Calculated properties

formula	space group	system	theory	remark	result
Hf4AuC2S	P-6m2	neutral Kr_i, 32 atoms per supercell	HSE06	-	density of states N(E) averaged over approximately EF ± 0.4 eV 0.259 states/eV per atom
RuCo2Al3	P4/mmm	-	vdW-DF-cx	-	density of states N(E) averaged over approximately EF ± 0.4 eV 0.511 states/eV per atom
SrRuSn3	I4mm	Al_Sn (6-fold site), 1 of 15 replaced	r2SCAN+rVV10+SOC	doubtful: the cells may differ in a second way, such as a distortion that only some of them made, so their differences needn't come from the stated change	density of states N(E) averaged over approximately EF ± 0.4 eV 0.553 states/eV per atom
VZn3Ga3	R-3m	Li_Zn, 1 of 12 replaced	HSE06	-	density of states N(E) averaged over approximately EF ± 0.4 eV 0.224 states/eV per atom
BaSrMgIn	F-43m	-	PBEsol	-	density of states N(E) averaged over approximately EF ± 0.4 eV 0.778 states/eV per atom
WMoP2Sb2	Cm	Te substituting for Sb (next to 1 Mo, 1 P and 2 W), 12.5% Te	r2SCAN	-	density of states N(E) averaged over approximately EF ± 0.4 eV 0.267 states/eV per atom
Mn2Ni3Si	P63/mmc	Cu_Si, 1 of 6 replaced	PBEsol	-	density of states N(E) averaged over approximately EF ± 0.4 eV 0.715 states/eV per atom; spin polarisation in the vicinity of the Fermi level -24.01 %; total spin moment ms of the cell 47.9 μ_B; maximum spin magnetic moment on a single atom 3.514 μ_B
PdNb2Se6	C2/m	As_Se (site 2 of 3), 1 of 30 replaced	r2SCAN	-	density of states N(E) averaged over approximately EF ± 0.4 eV 0.219 states/eV per atom
Sb2AsS2	C2/m	Ga_Sb (3-fold site), 1 of 12 replaced	rVV10	doubtful: the average over energy may be far from the value at the Fermi level itself, and can even change the other way	density of states N(E) averaged over approximately EF ± 0.4 eV 0.036 states/eV per atom
InGa5N5As	Cm	neutral v_N (site 4 of 5), 36 atoms per supercell	PBEsol	-	density of states N(E) averaged over approximately EF ± 0.4 eV 0.116 states/eV per atom
RhNiAl2	P4/mmm	Pt substituting for Rh (next to 8 Al and 6 Ni), 16.7% Pt	PBEsol	-	density of states N(E) averaged over approximately EF ± 0.4 eV 0.518 states/eV per atom
Ni8AgCu3Sn4	P4/mmm	Ga_Sn (next to 4 Ag, 2 Cu and 8 Ni), 1 of 8 replaced	PBEsol	-	density of states N(E) averaged over approximately EF ± 0.4 eV 0.570 states/eV per atom
L12 MnPt3	-	Ti_Mn, 1 of 8 replaced	HSE12s	doubtful	density of states N(E) averaged over approximately EF ± 0.4 eV 0.420 states/eV per atom
Ta3WN4	C2	-	HSE06	-	density of states N(E) averaged over approximately EF ± 0.4 eV 0.281 states/eV per atom; formation energy referenced to the I41md phases of WN and TaN 13.24 meV atom⁻¹
CaPt2ZnSi	P4/nmm	neutral Zn_i, 30 atoms per supercell	SOGGA	-	density of states N(E) averaged over approximately EF ± 0.4 eV 0.410 states/eV per atom
Ca2YAu3	C2/m	Hf substituting for Y, 1 in 4	mBEEF	-	density of states N(E) averaged over approximately EF ± 0.4 eV 0.551 states/eV per atom
Co2C	Pnnm	-	r2SCAN+rVV10	-	density of states N(E) averaged over approximately EF ± 0.4 eV 0.976 states/eV per atom
Y5Ge3C	P63/mcm	Zn substituting for Ge, 1 in 12	r2SCAN	-	density of states N(E) averaged over approximately EF ± 0.4 eV 0.417 states/eV per atom
Co3Ni5Cu2	P3m1	Pt_Ni (site 2 of 5), 20% Pt substitution	r2SCAN	-	density of states N(E) averaged over approximately EF ± 0.4 eV 0.913 states/eV per atom; spin polarisation in the vicinity of the Fermi level -68.90 %; total spin moment ms of the cell 8.717 μ_B; maximum spin magnetic moment on a single atom 2.109 μ_B
Fe2Ir5Rh5	P-1	neutral Ir-on-Rh antisite (next to 2 Fe, 8 Ir and 2 Rh), 36-atom cell	r2SCAN	not the ground state	density of states N(E) averaged over approximately EF ± 0.4 eV 0.995 states/eV per atom; spin polarisation in the vicinity of the Fermi level 3.37 %; total spin moment ms of the cell 20.65 μ_B; maximum spin magnetic moment on a single atom 3.183 μ_B
MgY2Pt3Ge4	P-4m2	neutral v_Y, 30 atoms per supercell	r2SCAN	-	density of states N(E) averaged over approximately EF ± 0.4 eV 0.407 states/eV per atom
MgSc2Al9	P4/mmm	neutral v_Sc, 48 atoms per supercell	PBEsol	-	density of states N(E) averaged over approximately EF ± 0.4 eV 0.365 states/eV per atom
Rb2AgBr3Cl	Amm2	-	PBEsol	-	density of states N(E) averaged over approximately EF ± 0.4 eV 0.322 states/eV per atom; arithmetic mean of the Voigt and Reuss shear moduli 6.12 GPa; modulus of elasticity (Hill average) 15.53 GPa; Poisson's ratio (Hill) 0.269
Sc6IrAg5	Cmmm	-	PBEsol	-	density of states N(E) averaged over approximately EF ± 0.4 eV 0.825 states/eV per atom; arithmetic mean of the Voigt and Reuss shear moduli 34.45 GPa; modulus of elasticity (Hill average) 92.83 GPa; Poisson's ratio (Hill) 0.347; longitudinal sound speed in the polycrystalline material 4.466 km/s; transverse sound velocity vt of the polycrystalline aggregate 2.160 km/s